Within DD-RSH-CAM, interstitial Li in trigonal Te in P3121 (remark: a lower state may be missing; this method missed its lab check) is found to have a highest stable charge of 1 e and a lowest stable charge of 0.00 e.
Bis(ethylcyclopentadienyl)ruthenium adsorbed on a full inhibitor layer of acetic acid (bound by AcOH + OH* → C2H3O2* + H2O; 6.7 per nm²), less one molecule per cell, on amorphous HfO₂ surface with an OH density of 6.7 nm⁻² (supercell area of 1.19 nm²) was studied in transition-state theory on r2SCAN+rVV10 (remark: not checked against measurements; one patch of a glass that a learned potential made; with estimated vibrations), where its Arrhenius activation energy of molecular desorption (250 °C) equals 0.57 eV, its log10 of the prefactor of molecular desorption in s⁻¹ (250 °C) equals 18.2, its log10 of the rate constant of molecular desorption in s⁻¹ (150 °C) equals 11.4 and its log10 of the rate constant of molecular desorption in s⁻¹ (250 °C) equals 12.7.
Within transition-state theory on ωB97M-V//r2SCAN+rVV10, MoOF4 adsorbed on a full inhibitor layer of acetic acid (bound by AcOH + OH* → C2H3O2* + H2O; 3.4 per nm²), less one molecule per cell, on amorphous SiO₂ surface with an OH density of 4.1 nm⁻² (supercell area of 1.45 nm²) (remark: not checked against measurements; one patch of a glass that a learned potential made; the slab has a lower form; with estimated vibrations) is found to have a Arrhenius activation energy of molecular desorption (400 °C) of 1.05 eV, a log10 of the rate constant of molecular desorption in s⁻¹ (250 °C) of 7.7, a log10 of the rate constant of molecular desorption in s⁻¹ (400 °C) of 10.0 and a log10 of the rate constant of molecular desorption in s⁻¹ (550 °C) of 11.4.
Within LAK on r2SCAN geometries, an O atom (bonded to 1 Ga and 3 Zn; 2.75 Å from the defect) at interstitial H (charge +1; as a hydroxyl; nearest metals Zn at 2.4 Å, Zn at 2.4 Å, Zn at 2.4 Å, Ga at 2.4 Å and In at 2.7 Å) in amorphous InGaZnO4 of low density (5.53 g/cm³) (remark: such values missed their lab check; a learned potential made the glass) is found to have a quadrupole coupling C_Q of ¹⁷O of 1.95 MHz.
Within PBEsol on HSE06 geometries, the ruthenium interstitial (Ruᵢ) in diamond cubic Si in Fd3̄m, #227 (charge 0, spin 1, about Td symmetry, nucleus: Si with 4 Si at 2.35 to 2.36 Å, 4.52 Å from the atom with the most spin, mean of 12 alike) (remark: the isotropic part lacks core polarization) is found to have an isotropic ²⁹Si hyperfine coupling a of -9.62 MHz and an axial ²⁹Si hyperfine coupling b (A∥ = a + 2b) of -0.87 MHz.
the reaction chain-C6* → CCCC* + C2* on Al-terminated θ-CuAl2(001) (chain-C6: a chain of bare carbon atoms) was studied in RPBE//rev-vdW-DF2 (remark: not checked against measurements), where its reaction energy (each species adsorbed separately) equals 0.43 eV.
Within LC-ωPBE-D3(BJ)/SMD//B3LYP-D4, the aqueous cleavage of the Zn-O bond of Zn(OH)(H2O)2-OZn(OH)(H2O)2 (a cluster model of an oxide of In, Ga, Zn or Sn, such as IGZO or ITO) by HO2⁻ (keeping its O-O bond) (3 further explicit waters, etchant at 1 mol/L, a path on which the metal first binds the new group) (remark: this method missed its lab check; the metal has fewer neighbors than in many solids, so may react far more easily than its film; the metal may hold too few waters; ωB97M-V's barriers on metals are below measured ones; forms with a further bridge, which can be much lower, were left out) is found to have a Gibbs energy barrier at 25 °C (largest rise from the reactants or any minimum reached first) of 24.3 kJ/mol and a log10 of the Eyring rate per bond in s⁻¹ (25 °C, 1 mol/L of etchant) of 8.5.
Within r²SCAN, a free-standing 1.11 nm thick (0001) film of MoP in P-6m2 (7 atomic layers, both faces Mo-terminated, with 5.5 H atoms/nm² adsorbed in an ordered layer on the top face) is found to have a height of H above the film's highest atom of 0.75 Å and a shortest distance from adsorbed H to Mo of 2.02 Å.